cassiterite (tin dioxide), complex of aluminum substituting for tin and nitrogen substituting for oxygen, charge -1, spin 1/2, about C2v symmetry, nucleus: N with 1 Al at 2.03 Å and 2 Sn at 2.11 Å, part of the defect and with the most spin; HSE06; ¹⁴N principal hyperfine coupling constant (smallest in magnitude) -12.0 MHz; intermediate-magnitude principal value of the ¹⁴N hyperfine tensor -13.4 MHz; largest-magnitude principal value of the ¹⁴N hyperfine tensor 111 MHz; core-polarization contribution to the ¹⁴N isotropic hyperfine coupling constant -42.7 MHz
GaAlAs2 (P-4m2) with Cd on 12.5% of the Ga sites (1.4×10²¹ cm⁻³), ordered alloy, periodic array of neutral dopants, at the undoped r2SCAN lattice, no spin-orbit coupling; HSE06 on r2SCAN geometries (remark: this method missed its lab check); optical mass for E ∥ c in the rigid-band model of the undoped crystal at matched hole density 0.493 m0; m*_opt ⊥ c (rigid-band model of the undoped host at the same hole density) 0.495 m0
anatase titanium dioxide [I4_1/amd, No. 141], manganese substituting for titanium, charge +1, spin 2, about Cs symmetry, nucleus: O with 1 Mn at 1.84 Å and 2 Ti at 1.95 to 1.99 Å, 1.84 Å from the atom with the most spin; HSE06 (remark: a lower, rearranged state exists; a state with opposed spins is lower; the ground state is unsure); smallest-magnitude principal value of the ¹⁷O hyperfine tensor -0.49 MHz; intermediate-magnitude principal value of the ¹⁷O hyperfine tensor -1.53 MHz; ¹⁷O principal hyperfine coupling constant (largest in magnitude) 7.83 MHz; core-polarization contribution to the ¹⁷O isotropic hyperfine coupling constant 0.24 MHz
uncovered (0001) face of ruthenium, band of the symmetric C-H stretch of CH3 bonded to N (4 modes per cell) at the reacting site after the step Ti(NMe2)4 → Ti(NMe2)3* + NMe2*, A_cell = 1.0 nm²; rev-vdW-DF2 (remark: the product may have lower forms); average length of the stretching bonds 1.113 Å
lone Pt adatom on Pt(111) precovered with 0.25 ML of S; RPBE (remark: not checked against measurements; the added element's arrangement is assumed); adatom migration barrier for hopping in the most favorable direction 0.358 eV
C [Fd-3m], Na on C's site, net spin 1 μB at charge -2 and 0 μB at charge -3; HSE06 (remark: an unsure charge correction; such energies were too low in their lab check); photon energy of vertical emission on electron capture at charge -2, if radiative 0.39 eV; vertical photoionisation energy for electron release from charge state -3 0.60 eV; vertical emission energy for radiative hole capture at charge state -3 4.69 eV; vertical optical transition energy for hole ionization at q = -2 4.91 eV
a-GaZnO (Ga:Zn = 1:1), O atom (bonded to 2 Ga and 1 Zn; 3.29 Å from the defect) at an O vacancy with one H 2.2 Å away (charge -1; as H on metal; the missing O was bonded to 1 Ga and 3 Zn; the metals nearest to the vacant site are Ga at 1.5 Å, Zn at 1.7 Å, Zn at 1.8 Å, Zn at 2.0 Å and Ga at 3.3 Å); HSE06 on r2SCAN geometries (remark: such values missed their lab check; a learned potential made the glass; metals trap two of the electrons); ¹⁷O quadrupole coupling constant (C_Q) 5.58 MHz
sapphire (aluminum oxide), complex of germanium substituting for aluminum and magnesium substituting for aluminum, lowest-energy structure taken separately for each charge; r2SCAN (remark: the pair may not be bound; not checked against measurements); defect relaxation volume in charge state -2 at EF = E_VBM 17.3 Å³; relaxation volume ΔV_rel of the -2 charge state, Fermi energy at the conduction band edge 1.4 Å³; sensitivity of the defect formation energy to biaxial tensile strain in the (001) plane, charge state -2, electron chemical potential at the VBM -695 meV/%; strain derivative of the defect formation energy for uniaxial stress along [100] (tensile strain positive), charge state -2, EF at the VBM, minimum over defect orientations -270 meV/%; max ∂E_form/∂ε for [100] uniaxial stress, tension positive, maximum taken over orientations, charge state q = -2, εF = VBM -229 meV/%
Ir [Fm-3m], cleavage through a sheet of interstitial H in the (111) plane, 7.82 H per nm² or 1 per 2 primitive cells of the plane, neutral cell, cut between atomic planes 2.22 Å apart; PBEsol on rescaled r2SCAN geometries; change in relaxed cleavage energy per hydrogen atom (energy of segregation from the crystal to the cleaved surface, negative means embrittlement) -1.42 eV; relative shift of the relaxed separation work from the pure-crystal value -33.6 %
gas-phase dissociation W(CO)4(py)⁺ → W(CO)3(py)⁺ + CO, py: pyridine; ωB97M-V//ωB97X-D3(BJ) (remark: not checked against measurements; far from the other functionals); fragmentation energy at 0 K 1.53 eV
otherwise clean GaSb(110) surface, reaction CH3* + H* → CH4(g) (recombinative desorption) at two top atoms that face each other across a trough (Ga-CH3 and Sb-H), lateral cell area of 1.58 nm²; r2SCAN+rVV10; d(C–H) at the TS (bond formed) 1.59 Å; TS bond length of the Ga–C bond that is cleaved 2.19 Å; TS bond length of the Sb–H bond that is cleaved 1.96 Å; lower bound on the magnitude of the imaginary frequency at the transition state 1167 cm⁻¹
non-crystalline In–Ga–Zn oxide with [In]:[Ga]:[Zn] = 2:2:1, O atom (bonded to 2 In and 1 Ga; 3.11 Å from the defect) at interstitial H (charge -1; as a hydroxyl; nearest metals In at 2.6 Å, Ga at 2.7 Å, In at 2.8 Å, Ga at 2.8 Å and In at 2.8 Å); r2SCAN (remark: not checked against measurements; a learned potential made the glass; metals trap two of the electrons, and in HSE06 such forms are almost never as stable as charge +1; includes a lasting rearrangement of the glass; without the cell's charged background, about 0.2 eV higher per unit of positive charge; with the core hole its sign may differ); initial-state chemical shift of the O 1s binding energy from its mean in the defect-free film -0.61 eV; O 1s binding energy shift in the initial-state approximation, relative to the same atom without the defect -0.33 eV
a-InGaO (In:Ga = 2:1), O atom (bonded to 2 In and 1 Ga; 3.93 Å from the defect) at interstitial H (charge -1; as a hydroxyl; nearest metals In at 2.1 Å, In at 2.4 Å, In at 2.4 Å, In at 2.7 Å and In at 2.8 Å); LAK on r2SCAN geometries (remark: such values missed their lab check; a learned potential made the glass; the structure isn't a minimum in HSE06; it may ionize in a larger cell; metals trap two of the electrons, and in HSE06 such forms are almost never as stable as charge +1); ¹⁷O quadrupole coupling constant (C_Q) 3.99 MHz
hexagonal La2O3(0001), initially bare, with 1.7 O per nm² each replaced by 2 Br, removal of one surface atom as LaBr3(g), A = 1.20 nm² per surface cell; rev-vdW-DF2//r2SCAN+rVV10 (remark: not checked against measurements; an upper bound); E_removal (easiest site found, any ligands from the surface) 6.09 eV
zinc-blende GaP [F-43m], Ba on Ga's site; r2SCAN with HSE06 band edges (remark: such peaks were too low in GaN; this method missed its lab check on levels); emission maximum assuming radiative electron capture by a center of charge 0 0.87 eV
second transition state in the aqueous cleavage of the Si-N bond of Si(OPO(OH)2)(OH)2-NHSiH3 (a cluster model of nitride in phosphoric acid) by OH⁻ with N(CH3)4⁺, 3 further explicit waters, etchant at 1 mol/L, its parts already together, associative path; at this point: Si-N breaks; ωB97M-V/SMD//B3LYP-D4; Wiberg bond order (WBO) of the silicon–nitrogen bond to the leaving group 0.18; intrinsic atomic orbital (IAO) charge on the Si center 1.88 e; IAO-derived partial atomic charge on the N being displaced -0.98 e
the aqueous cleavage of the Si-C bond of Si(OH)3-CH2SiH3 (a cluster model of SiC or SiCO) by HF, 6 further explicit waters, etchant at 1 mol/L, dissociative path; LC-ωPBE-D3(BJ)/SMD//B3LYP-D4 (remark: this method missed its lab check; the change with temperature is unreliable); log10(k_Eyring/s⁻¹) per bond at 80 °C with 1 mol/L etchant -13.3
SiH3SiH2SiH2/RhSi(011) (MnP-type, b < a < c setting, Si-terminated) with 8.8 Cl/nm² preadsorbed, lateral cell area: 1.58 nm²; RPBE//rev-vdW-DF2 (remark: the same calculation in rev-vdW-DF2 missed its lab check on clean surfaces); formation energy (reference species: SiH4(g), H2(g)) 0.46 eV; adsorption energy difference from the bare surface (positive if weaker) 0.92 eV
diamond cubic Si [Fd-3m], Au on Si's site next to interstitial Li, charge 0, spin 1, about C3v symmetry, nucleus: Si with 3 Si at 2.35 to 2.36 Å, 1 Au at 2.45 Å and 1 Li at 2.70 Å, 2.45 Å from the atom with the most spin, mean of 3 alike; HSE06 (remark: the ground state is unsure); net spin within the atom's Voronoi cell 0.246 electrons; PAW-sphere s spin population of the atom 0.014 electrons; p-projected spin magnetization within the atom's PAW sphere 0.092 electrons; d-projected spin magnetization within the atom's PAW sphere 0.003 electrons
third transition state in the aqueous cleavage of the Si-C bond of SiF3-CF3 (a cluster model of a low-k film, as made or after a plasma) by F⁻, 3 further explicit waters, etchant at 1 mol/L, associative path; at this point: Si-C breaks and H transfer; ωB97M-V/SMD//B3LYP-D4; Wiberg bond order (WBO) of the silicon–carbon bond to the leaving group 0.14; intrinsic atomic orbital (IAO) charge on the Si center 2.03 e; IAO-derived partial atomic charge on the C being displaced 0.42 e
wurtzite AlN with Ca on 8.33% of the cation sites and Zr on 8.33% of the cation sites, (0001) film at -1% biaxial strain, one quasi-random Al40Ca4Zr4N48 cell, uniform polarization reversal through the layered hexagonal structure; r2SCAN+rVV10 (remark: this method missed its lab check; real films switch at far lower fields); intrinsic coercive field for forward switching, from the steepest slope of the energy path 35.5 MV/cm; theoretical intrinsic coercivity from the steepest slope of the polarization-reversal path, backward 34.1 MV/cm
single Re atom on freestanding 1T-ZrS2 monolayer with one S vacancy in the top S layer; r2SCAN+rVV10 (remark: this method missed its lab check); binding strength at the deepest site, measured from the isolated atom (positive if bound) 5.21 eV; saddle-point energy for passing through, measured from the free-atom limit -3.05 eV; energy relative to bulk Re at its deepest site 2.75 eV; transition-state energy for passing through the sheet, relative to bulk Re 4.91 eV; energy at the most stable site relative to an adatom on the pristine sheet -0.85 eV; ΔETS for passing through the sheet (ref. adatom on pristine sheet) 1.31 eV
the reaction TiCpCl3* → TiCpCl2* + Cl* on Si-terminated C54-TiSi2(111) precovered with 13.9 H per nm², 1.36 nm² cell; r2SCAN+rVV10//rev-vdW-DF2 (remark: the same calculation in rev-vdW-DF2 missed its lab check on clean surfaces' barriers; the surface itself rearranges; may include a further rebuilding of the surface; it binds differently on the clean surface); ΔΔE_TS (covered − clean, each vs. gas phase) 0.43 eV
wurtzite aluminum nitride, complex of yttrium substituting for aluminum and the nitrogen vacancy, charge +2, spin 1/2, about Cs symmetry, nucleus: N with 4 Al at 1.82 to 1.91 Å, 1.82 Å from the atom with the most spin, mean of 2 alike; PBEsol on HSE06 geometries (remark: the sign means little, as η is near 1); quadrupolar coupling constant CQ for nitrogen-14 -0.18 MHz
Ti [P63/mmc], Fe migration by the interstitial mechanism; r2SCAN (remark: this method missed its lab check); energy of the highest transition state relative to the substitutional impurity 1.30 eV
β-Si3N4(0001) terminated with 6.0 NH2 and 6.0 NH groups per nm², reaction N-H* + BMe3 → N-BMe2* + CH4 (first ligand exchange), lateral cell size 1.50 nm²; r2SCAN+rVV10 (remark: this method missed its lab check on barriers); reaction barrier with respect to the adsorbed initial state 1.51 eV; ETS relative to the separated reactants 0.66 eV; activation barrier for the reverse reaction, starting from the adsorbed products 2.19 eV; overall activation energy (maximum energy increase from any state to any later state, including desorption) 1.51 eV
Al2SSe2 monolayer, α-In2Se3 structure, sulfur-aluminum-selenium-aluminum-selenium from the bottom, polar form with its fourfold metal at the bottom, uniform polarization reversal at fixed lattice; HSE06 on r2SCAN+rVV10 geometries (remark: not checked against measurements; not at this method's own saddle); polarization reversal barrier out of the polar state 139.57 meV per 5-atom cell
gas-phase formation of GaH2(C2H5) and BH2CH2CH3 from GaH(C2H5)2 and BH3 via ligand exchange; r2SCAN-D4//ωB97X-D3(BJ) (remark: not checked against measurements); heat of reaction ΔH at 298 K -32.5 kJ mol⁻¹
aqueous cleavage of the Ti-N bond of Ti(OOH)(OH)2-NHTi(OH)3 (a cluster model of titanium nitride in peroxide) by HCl, with 3 extra explicit solvent waters and 1 molar etchant (already assembled), an alternative to the lowest-lying pathway found, new ligand first attaches to the metal center; ωB97M-V/C-PCM//B3LYP-D4 (remark: this method missed its lab check; rough, as a constrained structure stands in for a saddle; the metal has fewer neighbors than in many solids, so may react far more easily than its film; the metal may hold too few waters; ωB97M-V's barriers on metals are below measured ones; forms with a further bridge, which can be much lower, were left out); Δ‡G at 25 °C (greatest increase from the reactants or any preceding local minimum) 76.3 kJ mol⁻¹
hexagonal tantalum nitride [P-62m, No. 189], V_Ta–I complex, lowest-energy Ta site, I coordinated by 3 N and 1 Ta, vacancy formation energy included, I from HI releasing H2, Ta referenced to the pure element; r2SCAN (remark: not checked against measurements); heat of solution without zero-point correction 8.42 eV; ZPE-corrected solution energy 8.43 eV
amorphous HfO2 on an amorphous SiO2 substrate, O atom (bonded to 1 H at 0.99 Å and 2 Hf at 2.19 Å; bonded to the added H; 6.0 Å into the amorphous HfO2 from the other interface) at interstitial H (charge +1; 5.8 Å into the amorphous HfO2 from the interface) in a stack; HSE06 (remark: one small model of the interface); q_IAO(O) in the ground state -0.81 e
Al on Si's site near the interface of pseudomorphic Si0.75Ge0.25 on Si(001), 2.1 Å into the Si0.75Ge0.25 from interface 1, at a site bonded to 4 Si, Fermi level at the VBM of Si0.75Ge0.25, against fcc Al and Si; HSE06 (remark: one site in one model; a hybrid's energy for a metal is a doubtful reference; not checked against measurements); defect formation energy in charge state -1 1.06 eV